Calculated properties

Within r2SCAN meta-GGA, WSi3O8 (Immm) (remark: doubtful: the cell and its end members may not have kept one structure) is found to have an energy of mixing from SiO2 and WO2 in the P42/mnm structure of 200.6 meV/atom.
Within DFT (PBEsol), TaRh$_2$Ni(100) surface (I4/mmm) (7.7 Å film) is found to have a work function of 4.71 eV.
The (110) surface of AuAgIn (I4mm) (12.6 Å film) was studied in MVS, where its density of states within about 0.2 eV of the Fermi level equals 0.315 states/eV per atom.
A 2D form of Sb$_2$SeTe$_2$ (P$\bar{1}$) (2 layers) was studied in rVV10, where its ionization energy equals 5.13 eV.
Within BEEF-vdW, a neutral vacancy on the C sublattice (V$_\text{C}$) (site 3 of 5) in NbWSi$_3$C$_5$ (P3m1) (40-atom cell, from the pure elements) (remark: doubtful: it includes the strain energy of another functional's geometry) is found to have a formation energy of 3.21 eV.
Within HSE06 hybrid DFT, La$_3$Fe$_5$O$_{12}$ garnet is found to have a calculated widest gap near the Fermi level of 2.890 eV, a calculated gap between filled and empty levels of 2.890 eV and a largest spin moment on one atom of 4.254 μB.
Within HSE06 hybrid DFT, Y$_4$CoGa$_3$ (Pmm2) is found to have a density of states within about 0.4 eV of the Fermi level of 0.703 states/eV per atom.
A neutral vacancy on the Pd sublattice (V$_\text{Pd}$) (5-fold site) in Y$_2$Pd$_3$RhGe$_4$ (P$\bar{4}$m2) (40-atom cell) was studied in TM, where its density of states within about 0.4 eV of the Fermi level equals 0.511 states/eV per atom.
Within DFT (PBEsol), a neutral Bi antisite on the Pd site (Bi$_\text{Pd}$) in Pt$_4$Pd$_4$Bi (I4/mmm) (27-atom cell) is found to have a density of states within about 0.4 eV of the Fermi level of 0.814 states/eV per atom.
L12 VCo$_3$(111) surface (10.0 Å film) was studied in r2SCAN meta-GGA (remark: doubtful), where its magnetic moment equals 0.54 μB per atom.
Within r2SCAN meta-GGA, Y replacing Sc (Y$_\text{Sc}$) (site 1 of 2) in Sc$_3$InO$_6$ (R$\bar{3}$) (1 in 12) is found to have a lattice constant a of 5.466 Å, a lattice constant c of 15.09 Å, a mean distance from the doped site to its 6 nearest neighbours of 2.233 Å and a change in volume per atom of 1.687 %.
Hf$_4$C$_2$AsSe(11$\bar{2}$0) surface (P$\bar{6}$m2) (6.8 Å film) was studied in v2-sregTM, where its work function equals 3.94 eV.